compound  case  theory  remark  result
silicon dangling bond back-bonded to three silicon atoms near the interface of Al2O3 with Si(001)  0.5 Å into the Si from interface 2, the lower (001) face of Si against Al2O3, total charge 0, reaction: Si-H → bare Si + H on a nearby anion  DFT-r2SCAN  one path at one site in one model; the same calculation in HSE06 missed its lab check  activation energy of the forward reaction 1.83 eV; reverse reaction barrier 0.76 eV; total-energy change from initial to final state 1.07 eV
trivalent silicon center bonded to two Si and one O near the interface of (001) silicon with a SiO2 interlayer capped by HfO2 (model 2)  0.5 Å into the Si from interface 1, the upper (001) face of Si against SiO2, total charge -1, reaction: Si-H + H in a bond of the channel → bare Si + H2  DFT-r2SCAN  one path at one site in one model; the bonds that change differ from those named; an end point may not be fully relaxed; the reactants have a lower arrangement; the same calculation in HSE06 missed its lab check  activation energy of the forward reaction 1.14 eV
nitrogen vacancy near the Si3N4/Si(001) interface  0.5 Å into the Si from interface 2, total charge +1, reaction: among the atoms of the N vacancy + H2, a step that breaks Si-Si and H-H and forms Si-H, Si-H and Si-H  HISS  one path at one site in one model; a more direct path may be much lower; not checked against measurements  activation energy of the forward reaction 0.47 eV; reverse reaction barrier 1.64 eV
regular In-O bond near the interface of Al2O3 on In-terminated InP(001)  0.5 Å into the amorphous Al2O3 from interface 1, the upper cation-terminated (001) face of InP against Al2O3, total charge 0, reaction: In-O + H2 → In-H + H-O  HISS  one path at one site in one model; the bonds that change differ from those named; may include a change elsewhere in the stack; not checked against measurements  activation energy of the forward reaction 0.36 eV
normal near-interface Si-O bond in the o-HfO2(100) on a-SiO2 system  0.6 Å into the amorphous SiO2 from interface 1, total charge 0, reaction: among the atoms of Si-O + H2O, a step that breaks Hf-O, Hf-O and O-H and forms Hf-O and O-H  r2SCAN+rVV10  one path at one site in one model; a more direct path may be much lower; not checked against measurements  activation energy of the forward reaction 1.86 eV; reverse reaction barrier 0.35 eV
near-interface oxygen vacancy in a-Hf0.5Zr0.5O2/a-SiO2  0.3 Å into the amorphous Hf0.5Zr0.5O2 from interface 1, total charge +2, reaction: H in the O vacancy + H on a nearby anion → the vacancy + H2  DFT-HSE06  one path at one site in one model; may include a change elsewhere in the stack; not checked against measurements  activation energy of the forward reaction 2.03 eV; reverse reaction barrier 1.67 eV; total-energy change from initial to final state 0.36 eV
threefold-coordinated Ga atom with one dangling bond and three As neighbours, near the interface between HfO2 and GaAs(110)  1.0 Å into the GaAs from interface 2, the lower (110) face of GaAs against HfO2, total charge 0, reaction: Ga• + H2O → Ga-OH + H  DFT-r2SCAN  one path at one site in one model; the released atom ends up bonded, not free; the reactants have a lower arrangement; not checked against measurements  activation energy of the forward reaction 0.41 eV; total-energy change from initial to final state -0.46 eV
a regular O atom near the interface of SiO2 on Si(110)  0.6 Å into the amorphous SiO2 from interface 2, total charge +1, reaction: H in a bond of the channel → H on the interface's O  DFT-HSE06  one path at one site in one model; may include a change elsewhere in the stack; not checked against measurements  activation energy of the forward reaction 1.36 eV; reverse reaction barrier 1.28 eV; total-energy change from initial to final state 0.08 eV
O vacancy defect near the polar-face SiO2/4H-SiC interface, model no. 3  0.6 Å into the amorphous SiO2 from interface 2, the C face, (000-1), of 4H-SiC against SiO2, total charge 0, reaction: Si-C + HF → Si-F + H-C  DFT-HSE06  one path at one site in one model; an end point may not be fully relaxed; may include a change elsewhere in the stack; not checked against measurements  activation energy of the forward reaction 2.58 eV; reverse reaction barrier 3.33 eV; total-energy change from initial to final state -0.76 eV
regular Si-O bond near the interface of nitrided SiO2 on Si0.75Ge0.25(110) strained to Si  0.0 Å into the amorphous SiO2 from interface 1, total charge 0, reaction: among the atoms of Si-O + H2, a step that breaks H-H and forms Si-H and O-H  HISS  one path at one site in one model; a more direct path may be much lower; not checked against measurements  activation energy of the forward reaction 1.91 eV; reverse reaction barrier 0.70 eV
Ge dangling bond with two Ge and one O back bonds near the Ge(001)/Al2O3 interface  0.3 Å into the Ge from interface 2, the lower (001) face of Ge against Al2O3, total charge 0, reaction: Ge-H + H′2 → Ge-H′ + HH′  DFT-r2SCAN  one path at one site in one model; more than one step, with one saddle converged; not checked against measurements  activation energy of the forward reaction 1.68 eV; reverse reaction barrier 1.68 eV
germanium dangling bond back-bonded to three germanium atoms near the interface of HfO2 with Ge(001)  0.7 Å into the Ge from interface 2, the lower (001) face of Ge against HfO2, total charge 0, reaction: Ge-H + H′2 → Ge-H′ + HH′  HISS  one path at one site in one model; an end point may not be fully relaxed; more than one step, with one saddle converged; the path dips below its start; not checked against measurements  activation energy of the forward reaction 1.44 eV
Si dangling bond with two Si and one O back bonds near the Si(001)/HfO2 interface  0.6 Å into the Si from interface 2, the lower (001) face of Si against HfO2, total charge 0, reaction: Si-H + HF → Si-F + H2  RPBE  one path at one site in one model; not checked against measurements  activation energy of the forward reaction 0.89 eV; reverse reaction barrier 2.17 eV; total-energy change from initial to final state -1.27 eV
near-interface Ge dangling bond with two Si and one Ge back-bonds at SiO2 on strain-relaxed Si0.5Ge0.5(001)  0.9 Å into the Si0.5Ge0.5 from interface 1, total charge 0, reaction: Ge• + H2S → Ge-SH + H  DFT-r2SCAN  one path at one site in one model; the released atom ends up bonded, not free; the top is that of the reactants' approach, before the bond breaks; not checked against measurements  activation energy of the forward reaction 0.66 eV; reverse reaction barrier 0.37 eV
As dangling-bond defect (two Ga back bonds) in the near-interface region of the Al2O3/GaAs(001) stack with As-terminated GaAs  0.7 Å into the GaAs from interface 1, the upper As-terminated (001) face of GaAs against Al2O3, total charge 0, reaction: among the atoms of As-H + HF, a step that breaks As-H and F-H and forms As-As and H-H  DFT-r2SCAN  one path at one site in one model; a more direct path may be much lower; the start was held apart, and is no minimum; a doubtful saddle; no saddle lies above both ends; not checked against measurements  activation energy of the forward reaction 0.00 eV
a regular Si-O bond near the interface of Si4O5N2 on Si(001)  1.4 Å into the amorphous Si4O5N2 from interface 1, total charge 0, reaction: among the atoms of Si-O + H2, a step that breaks H-H and forms Si-H and O-H  DFT-HSE06  one path at one site in one model; a more direct path may be much lower; not checked against measurements  activation energy of the forward reaction 2.75 eV